Calculated properties

HSE predicts that trigonal Cd2Mg4S5Se [P3m1] (+4.5% [11-20]/[0001] shear strain) has an electron effective mass of 0.26 m₀.
GLLB-SC gives orthorhombic ZrGeSiN4 [Imma] an electron effective mass of 0.31 m₀.
PBEsol+SOC gives trigonal InAl5P2As4 [P3m1] ((0001) biaxial strain, ε = -0.5%) an electron effective mass of 0.33 m₀.
GGA-PBEsol predicts that trigonal BaMg2P2O8 [P-3] (under biaxial strain of -3% in the (0001) plane, other dimensions fixed) has an electron effective mass of 0.51 m₀.
TASK predicts that rhombohedral Sb2Se2S [R3m] has an electron effective mass of 0.26 m₀.
HISS gives tetragonal FeGe2 [P42/mnm] (remark: doubtful) an electron effective mass of 7.02 m₀.
DFT-LDA gives monoclinic Sc2Te2ClBr [Cm] an electron effective mass of 1.42 m₀.
HSE gives monoclinic C12H28NiP2Se4 [P21/c] (at a pressure of 1.5 GPa) an electron effective mass of 2.18 m₀.
GGA-PBEsol gives α-Bi2O3 [P21/c] (+1% uniaxial strain along [100]) an electron effective mass of 0.87 m₀.
mBEEF gives tetragonal Gd2MoO6 [I-42m] (remark: doubtful) an electron effective mass of 3.08 m₀.
GGA-PBEsol gives orthorhombic Ba2CdPBi [Cmc21] (remark: doubtful: the gap is so narrow that the bands may be inverted) an electron effective mass of 0.09 m₀.
DFT-LDA gives CO2-I (at a pressure of 4 GPa) an electron effective mass of 1.30 m₀.
r2SCAN+D3(BJ)-ATM predicts that C6BrCl2N3O6 [C2] (at 1.5 GPa) (remark: doubtful) has an electron effective mass of 6.41 m₀.
r²SCAN gives rhombohedral BaCdS2O8 [R-3] an electron effective mass of 0.61 m₀.
rSCAN predicts that monoclinic Ge2H12Al2N2 [P21/c] has an electron effective mass of 0.86 m₀.
GGA-PBEsol predicts that CdSc2O4 [Fd-3m] (at 4 GPa) has an electron effective mass of 0.36 m₀.
GFN1-xTB (tight binding) predicts that 2H-WS2 (+1.2% [11-20]/[1-100] shear strain) (remark: doubtful) has an electron effective mass of 0.89 m₀.
r²SCAN gives orthorhombic Na8AgAuBr6 [Immm] an electron effective mass of 0.31 m₀.
r²SCAN predicts that NbOBr3 [Aem2] (on the lattice of VOBr3) has an electron effective mass of 4.79 m₀.
r2SCAN+D3(BJ) predicts that orthorhombic CBrN [Pmmn] (at a pressure of 1.5 GPa) (remark: doubtful) has an electron effective mass of 0.82 m₀.
r²SCAN predicts that monoclinic TaNbO5 [Pm] (remark: doubtful) has an electron effective mass of 0.59 m₀.
r²SCAN gives rhombohedral Zn3TlInSe6 [R3] an electron effective mass of 0.12 m₀.
MS0 gives monoclinic SiO2 [P21] (+3% [100]/[010] shear strain) an electron effective mass of 0.56 m₀. Experiment gives SiO2 (amorphous) an electron mass of 0.5 m_e (film, tunnelling effective mass, thermally grown thin oxide, Fowler-Nordheim tunnelling).
r²SCAN gives monoclinic Bi2YInO6 [Pc] ((001) biaxial strain, ε = +1.2%) (remark: doubtful) an electron effective mass of 1.28 m₀.
TM gives β-AgGaO2 (under biaxial strain of +1% in the (100) plane, other dimensions fixed) (remark: doubtful: the gap is so narrow that the bands may be inverted) an electron effective mass of 0.20 m₀.
r2SCAN+D3(BJ) gives AlGaS2 [Cm] (remark: doubtful) an electron effective mass of 0.48 m₀.
PBEsol+D3(BJ) gives rhombohedral CsICl6 [R-3] ((0001) biaxial strain, ε = -4.5%) an electron effective mass of 1.04 m₀.
GGA-PBEsol predicts that rhombohedral BaAl2ZrO6 [R32] (at a pressure of 12 GPa) has an electron effective mass of 1.46 m₀.
DFT-LDA predicts that triclinic NO2 [P-1] (at a pressure of 6 GPa) (remark: doubtful) has an electron effective mass of 1.90 m₀.
rVV10 predicts that C4H9NO4Se [Pc] (at 3 GPa) has an electron effective mass of 1.90 m₀.
r²SCAN predicts that tetragonal In2GaAlS4 [I-4] has an electron effective mass of 0.41 m₀.
r2SCAN+D3(BJ) gives C4H6O2 [Fdd2] (at 2 GPa) an electron effective mass of 1.73 m₀.